Crystal, Symmetry, System, observed, Theory, Remark, Result
Ga-site Cu in free-standing GaS single layer, -, -, -, dielectric-dependent range-separated hybrid r2SCAN, such values missed their lab check, (1-/2-) thermodynamic transition level above the valence band edge 3.45 eV; (1-/2-) thermodynamic transition level below the conduction band edge 0.84 eV; ε(-1/-2) − E_vac -3.89 eV
wurtzite GaN, -, "strontium-for-gallium substitution, total magnetic moment 1 μB for q = 0 and 0 μB for q = -1", -, HISS, this method missed its lab check, (0/1-) thermodynamic transition level above the valence band edge 1.13 eV; (0/1-) thermodynamic transition level below the conduction band edge 2.93 eV
ferroelectric orthorhombic HfO₂, -, tungsten-for-hafnium substitution, -, HSE06, "spin-orbit coupling matters here, and is left out; less sure for a partly filled d or f shell; the host's gap may be too narrow", (2+/1+) thermodynamic transition level above the valence band edge 2.98 eV; (2+/1+) thermodynamic transition level below the conduction band edge 3.10 eV; (1+/0) thermodynamic transition level above the valence band edge 3.44 eV; (1+/0) thermodynamic transition level below the conduction band edge 2.63 eV; (0/1-) thermodynamic transition level above the valence band edge 4.83 eV; (0/1-) thermodynamic transition level below the conduction band edge 1.24 eV
monoclinic ZrO₂, #14, "rhenium-for-zirconium substitution, spin state with total moment 2 μB for defect charge -1 and 1 μB for defect charge -2, metastable form of the defect at charge -2", -, HISS, one charge is never the lowest (negative U); this method missed its lab check, (1-/2-) thermodynamic transition level above the valence band edge 6.00 eV; (1-/2-) thermodynamic transition level below the conduction band edge 0.14 eV
beta-Ga2O3, C2/m, "Se on O's site, in its lowest form at each charge", -, DD-r2SCAN, not checked against measurements, (2+/0) thermodynamic transition level above the valence band edge 2.34 eV; pressure coefficient of the (+2/0) transition level relative to the valence band maximum 6 meV/GPa; rate of change with pressure of EC − ET for the (+2/0) level 39 meV/GPa
orthorhombic Ta₃N₅, -, nickel in an interstitial position, -, G0W0 from r2SCAN + r2SCAN relaxation energies, a lower state may be missing; less sure for a partly filled d or f shell; a charge may not be stable; not converged with the cell's size; not checked against measurements, (4+/3+) thermodynamic transition level above the valence band edge -0.05 eV
2H-MoTe2, P63/mmc, Ge on Te's site, -, G0W0 from r2SCAN + r2SCAN+rVV10 relaxation energies, a lower state may be missing; not converged with the cell's size; not checked against measurements, (0/1-) thermodynamic transition level above the valence band edge 0.85 eV
wurtzite AlN, P63mc, "Hg on Al's site, net spin 1 μB at charge 0 and 0 μB at charge -1", -, r2SCAN, this method missed its lab check, (0/1-) thermodynamic transition level above the valence band edge 0.84 eV; (0/1-) thermodynamic transition level below the conduction band edge 4.07 eV
Ti adatom on free-standing monolayer SnO, -, -, -, dielectric-dependent range-separated hybrid r2SCAN, the defect holds the carrier little better than the perfect sheet does; the electrons may not be bound; the same atoms are lower as another defect; an unsure charge correction; such values missed their lab check, (0/2-) thermodynamic transition level above the valence band edge 5.00 eV; (0/2-) thermodynamic transition level below the conduction band edge 0.62 eV; ε(0/-2) − E_vac -2.05 eV
beta-Si3N4, P63/m, "vacancy of N, on the N site with 3 Si neighbours at a mean 1.73 Å, net spin 0 μB at charge +3 and 1 μB at charge +2", -, HISS, one charge is never the lowest (negative U); this method missed its lab check, (3+/2+) thermodynamic transition level above the valence band edge 1.63 eV; (3+/2+) thermodynamic transition level below the conduction band edge 5.00 eV
single Al impurity in carbon-doped silicon oxide (SiCOH) with 25% CH₂ bridging, -, average of the lowest-energy sites of the cells, -, r2SCAN+rVV10 on r2SCAN geometries, not checked against measurements; the glass is a bond-switching model, (3+/1+) thermodynamic transition level above the valence band edge 0.24 eV; (1+/0) thermodynamic transition level above the valence band edge 3.84 eV
N on O's site in amorphous Ga-Zn oxide (Ga:Zn = 1:5), -, "at an O site originally bonded to Zn at 1.85 Å, Zn at 1.94 Å, Zn at 2.02 Å, Zn at 2.44 Å", -, HSE06, "a learned potential made the glass; not checked against measurements, and a related check on crystals missed; one site in one model; includes a lasting rearrangement of the glass", (1+/1-) thermodynamic transition level above the valence band edge 1.65 eV
excess Ga atom dissolved in porous OSG (SiCOH) at two methyl groups per three Si, -, average of the lowest-energy sites of the cells, -, PBEsol on r2SCAN geometries, not checked against measurements; the glass is a bond-switching model; inside a band, (2+/1+) thermodynamic transition level above the valence band edge -0.74 eV
YAG (Y3Al5O12), Ia-3d, Ru on Y's site, -, r2SCAN with HSE06 band edges, less sure for a partly filled d or f shell; the host's gap may be too narrow, (2+/1+) thermodynamic transition level above the valence band edge 1.35 eV; (2+/1+) thermodynamic transition level below the conduction band edge 4.90 eV; (1+/0) thermodynamic transition level above the valence band edge 2.53 eV; (1+/0) thermodynamic transition level below the conduction band edge 3.72 eV; (0/1-) thermodynamic transition level above the valence band edge 3.72 eV; (0/1-) thermodynamic transition level below the conduction band edge 2.53 eV
rutile TiO2, P42/mnm, interstitial Au, -, DD-RSH-CAM, "a lower state may be missing; spin-orbit coupling matters here, and is left out; less sure for a partly filled d or f shell; an unsure finite-size correction; this method missed its lab check", (5+/3+) thermodynamic transition level above the valence band edge 1.57 eV; (5+/3+) thermodynamic transition level below the conduction band edge 2.50 eV
orthorhombic ordered Hf₀.₅Zr₀.₅O₂, #65, "hydrogen-for-oxygen substitution, Wyckoff 4g, CN = 1 (Hf) + 2 (Zr), ⟨d⟩ = 2.10 Å", -, r2SCAN with HSE06 band edges + a polaron self-interaction correction, the carriers may be the host's own; the host's gap may be too narrow; the carriers probably lie mostly on the host's atoms; this method missed its lab check, (1+/0) thermodynamic transition level above the valence band edge 4.48 eV; (1+/0) thermodynamic transition level below the conduction band edge 0.82 eV
tetragonal ordered Ge₀.₂₅Si₀.₇₅, #115, "vanadium-for-silicon substitution, ordered alloy, Wyckoff 2g, site coordination 2 Si + 2 Ge, d_avg = 2.38 Å", -, HSE06, less sure for a partly filled d or f shell; this method missed its lab check, (0/1-) thermodynamic transition level above the valence band edge 0.09 eV; (0/1-) thermodynamic transition level below the conduction band edge 0.84 eV
zinc-blende InP, F-43m, interstitial As, -, r2SCAN+rVV10 with HSE06 band edges, a lower state may be missing; the guest may have taken a host atom's site, (1+/0) thermodynamic transition level above the valence band edge 0.78 eV; (1+/0) thermodynamic transition level below the conduction band edge 0.63 eV
In_B–H_ad complex in free-standing monolayer h-BN, -, -, -, HSE06, such values missed their lab check, (1+/0) thermodynamic transition level above the valence band edge -0.17 eV; ε(+1/0) − E_vac -6.73 eV; (0/1-) thermodynamic transition level above the valence band edge 2.97 eV; ε(0/-1) − E_vac -3.60 eV
zinc-blende SiC, -, scandium-for-carbon substitution, -, r2SCAN with HSE06 band edges, less sure for a partly filled d or f shell; an unsure finite-size correction; this method missed its lab check, (3+/2+) thermodynamic transition level above the valence band edge 0.79 eV; (3+/2+) thermodynamic transition level below the conduction band edge 1.43 eV
diamond cubic Si, Fd-3m, "interstitial Nb, in its lowest form at each charge", "Si (Fd-3m): defect level above the valence band = 0.62 eV (for Nb, donor, interstitial)", DD-r2SCAN, the spin is unsure, (1+/0) thermodynamic transition level above the valence band edge 0.54 eV; pressure coefficient of the (+1/0) transition level relative to the valence band maximum -15 meV/GPa; rate of change with pressure of EC − ET for the (+1/0) level -2 meV/GPa
zinc-blende SiGe, F-43m, "Y on Si's site, an ordered alloy, in its lowest form at each charge", -, r2SCAN, not checked against measurements, (0/1-) thermodynamic transition level above the valence band edge 0.23 eV; pressure coefficient of the (0/-1) transition level relative to the valence band maximum -27 meV/GPa; rate of change with pressure of EC − ET for the (0/-1) level 9 meV/GPa
low quartz (SiO₂), -, "tellurium-for-oxygen substitution, total magnetic moment 1 μB for q = +3 and 2 μB for q = +2", -, r2SCAN, it has rearranged away from the named sites; an unsure charge correction; one charge would lose its carrier to a band; this method missed its lab check, (3+/2+) thermodynamic transition level above the valence band edge -0.27 eV; (3+/2+) thermodynamic transition level below the conduction band edge 6.88 eV
wurtzite ZnO, #186, "missing oxygen atom, ground-state configuration in each charge state", -, DD-r2SCAN, not checked against measurements, (2+/0) thermodynamic transition level above the valence band edge 2.06 eV; pressure coefficient of the (+2/0) transition level relative to the valence band maximum -70 meV/GPa; rate of change with pressure of EC − ET for the (+2/0) level 85 meV/GPa
single Cu impurity atom in a bond-switched amorphous SiO₂ network at ordinary density, -, average of the lowest-energy sites of the cells, -, HSE06 on r2SCAN geometries, not checked against measurements; the glass is a bond-switching model, (2+/1+) thermodynamic transition level above the valence band edge 1.26 eV; (1+/1-) thermodynamic transition level above the valence band edge 5.28 eV
Zr vacancy in freestanding monolayer 1T-ZrSe₂, -, -, -, rev-vdW-DF2, a carrier spreads over the cell; one charge is never the lowest in HSE06 (negative U); such values missed their lab check, (0/1-) thermodynamic transition level above the valence band edge 0.55 eV; (0/1-) thermodynamic transition level below the conduction band edge -0.09 eV; ε(0/-1) − E_vac -5.21 eV; (1-/2-) thermodynamic transition level above the valence band edge 0.39 eV; (1-/2-) thermodynamic transition level below the conduction band edge 0.06 eV; ε(-1/-2) − E_vac -5.37 eV
"amorphous silicon oxycarbide with 9% C and without H, containing one interstitial Ru atom", -, average of the lowest-energy sites of the cells, -, r2SCAN, not checked against measurements; the glass is a bond-switching model, (2+/1+) thermodynamic transition level above the valence band edge 0.92 eV; (1+/0) thermodynamic transition level above the valence band edge 1.72 eV; (0/1-) thermodynamic transition level above the valence band edge 3.60 eV
molybdenite (MoS₂), #194, cerium-for-molybdenum substitution, -, G0W0 from r2SCAN + r2SCAN+rVV10 relaxation energies, not converged with the cell's size; less sure for a partly filled d or f shell; a lower state may be missing; not checked against measurements, (0/1-) thermodynamic transition level above the valence band edge 0.31 eV
Ca interstitial in a-Si₄O₅N₂, -, average of the lowest-energy sites of the cells, -, r2SCAN, not checked against measurements; a learned potential made the glass, (2+/0) thermodynamic transition level above the valence band edge 2.02 eV
N on O's site in amorphous In-Zn oxide (In:Zn = 5:1), -, "at an O site originally bonded to Zn at 1.87 Å, Zn at 1.91 Å, In at 2.03 Å", -, HSE06, "a learned potential made the glass; not checked against measurements, and a related check on crystals missed; one site in one model", (1+/1-) thermodynamic transition level above the valence band edge 1.98 eV
C-type Y₂O₃, -, "oxygen–oxygen defect pair (Oᵢ–Oᵢ), ground-state configuration in each charge state", -, HSE06, not checked against measurements, (1+/0) thermodynamic transition level above the valence band edge 0.88 eV; pressure coefficient of the (+1/0) transition level relative to the valence band maximum -17 meV/GPa; rate of change with pressure of EC − ET for the (+1/0) level 46 meV/GPa
zinc-blende AlP, F-43m, interstitial Si, -, G0W0 from r2SCAN + r2SCAN relaxation energies, a lower state may be missing; a charge may not be stable; not converged with the cell's size; not checked against measurements, (2+/1+) thermodynamic transition level above the valence band edge 1.55 eV; (1+/0) thermodynamic transition level above the valence band edge 1.74 eV